DFT results

compound  space group  system  method  result  measured
AlIrMgLi  R-3m, no. 166  -  r²SCAN  crystal density 7.15 g/cc; decomposition energy (negative if stable) 6 meV/atom; atomisation energy per atom 4.10 eV atom⁻¹; total density of states (TDOS) at EF 0.29 per eV per atom  -
Cs2LiInCl6  Fm-3m  -  r2SCAN+rVV10  crystal density 3.72 g/cc; decomposition energy (negative if stable) -17 meV/atom; atomisation energy per atom 3.40 eV atom⁻¹  -
Ta3Ca2Na2O10  I4/mmm, no. 139  -  r2SCAN+rVV10  crystal density 6.27 g/cc; decomposition energy (negative if stable) 78 meV/atom; atomisation energy per atom 6.55 eV atom⁻¹; total density of states (TDOS) at EF 0.09 per eV per atom  -
MnNi3O4  Pmmm, no. 47  -  r2SCAN+U  crystal density 6.39 g/cc; decomposition energy (negative if stable) 18 meV/atom  -
LuOCl  P4/nmm  -  r2SCAN+D4  crystal density 7.87 g/cc; decomposition energy (negative if stable) 60 meV/atom  -
Ac2Hf3O9  P-3c1  -  r²SCAN  crystal density 9.04 g/cc; decomposition energy (negative if stable) 51 meV/atom; atomisation energy per atom 7.45 eV atom⁻¹  -
Ni2CeSi  R-3m, no. 166  -  r²SCAN  crystal density 7.19 g/cc; atomisation energy per atom 5.13 eV atom⁻¹; total density of states (TDOS) at EF 0.926 per eV per atom  -
NiCaC  P4/mmm, no. 123  -  r²SCAN  crystal density 3.84 g/cc; decomposition energy (negative if stable) 223 meV/atom; atomisation energy per atom 4.80 eV atom⁻¹; total density of states (TDOS) at EF 0.24 per eV per atom  -
K2BrCl5  C2/m, no. 12  -  r2SCAN+rVV10  crystal density 2.43 g/cc; decomposition energy (negative if stable) 37 meV/atom; atomisation energy per atom 2.47 eV atom⁻¹  -
In4HgPd5  P4/mmm, no. 123  -  r²SCAN  crystal density 11.34 g/cc; decomposition energy (negative if stable) 23 meV/atom; atomisation energy per atom 3.56 eV atom⁻¹; total density of states (TDOS) at EF 0.32 per eV per atom  -
lutetium orthoaluminate  P63/mmc, no. 194  -  r²SCAN  crystal density 7.35 g/cc; atomisation energy per atom 6.82 eV atom⁻¹  LuAlO3 (perovskite, Pnma): density = 8.3 g/cm³ (single crystal, Ce-activated)
Al6Fe2BaSi3  P6/mmm, no. 191  -  r²SCAN  crystal density 4.09 g/cc; decomposition energy (negative if stable) -5 meV/atom; atomisation energy per atom 4.21 eV atom⁻¹; total density of states (TDOS) at EF 0.14 per eV per atom  -
Ti3MgN4  Pm-3m, no. 221  -  r²SCAN  crystal density 4.90 g/cc; decomposition energy (negative if stable) 7 meV/atom; atomisation energy per atom 6.13 eV atom⁻¹; total density of states (TDOS) at EF 0.24 per eV per atom  -
mercury(I) molybdate  P2/c, no. 13  -  r2SCAN+U+rVV10  crystal density 7.15 g/cc; decomposition energy (negative if stable) 54 meV/atom  -
Pt6CaKB2  P6/mmm, no. 191  -  r²SCAN  crystal density 13.61 g/cc; decomposition energy (negative if stable) 20 meV/atom; atomisation energy per atom 5.53 eV atom⁻¹; total density of states (TDOS) at EF 0.25 per eV per atom  -
Rb2MgTiO4  Cc  -  r²SCAN  crystal density 3.67 g/cc; decomposition energy (negative if stable) 27 meV/atom; atomisation energy per atom 5.09 eV atom⁻¹  -
tetragonal BiOCl  P4/nmm  -  r²SCAN  crystal density 7.53 g/cc; atomisation energy per atom 3.56 eV atom⁻¹  density = 7.72 g/cm³ (tetragonal, 298 K)
cubic argentous oxide  -  -  r²SCAN  crystal density 7.15 g/cc; decomposition energy (negative if stable) -10 meV/atom; atomisation energy per atom 3.01 eV atom⁻¹  density = 7.1 g/cm³ (293 to 298 K), cohesive energy = 849.32 kJ/mol (enthalpy of atomisation at 298.15 K)
sodium aurate  C2/m, no. 12  -  r²SCAN  crystal density 7.77 g/cc  -
HfAgTlTe3  C2/m, no. 12  ISPIN = 1  r²SCAN  crystal density 7.94 g/cc; atomisation energy per atom 3.56 eV atom⁻¹; total density of states (TDOS) at EF 0.041 per eV per atom  -
CoCa2H6  Fm-3m, no. 225  -  r²SCAN  crystal density 2.84 g/cc; decomposition energy (negative if stable) -28 meV/atom; atomisation energy per atom 3.13 eV atom⁻¹; total density of states (TDOS) at EF 0.11 per eV per atom  -
NH4Cl  P-43m  -  r²SCAN  crystal density 1.58 g/cc; decomposition energy (negative if stable) -77 meV/atom; atomisation energy per atom 3.24 eV atom⁻¹  NH4Cl (sal-ammoniac, Pm-3m): density = 1.519 g/cm³; NH4Cl (solid, Pm-3m): cohesive energy = 1779.4 kJ/mol, or 3.0737 eV per atom (298 K)
BaPtH4  P4/m  -  r2SCAN+rVV10  crystal density 6.76 g/cc; decomposition energy (negative if stable) 148 meV/atom; atomisation energy per atom 3.45 eV atom⁻¹  -
SnGeO3  R-3  -  rev-vdW-DF2  crystal density 5.22 g/cc; decomposition energy (negative if stable) -25 meV/atom  -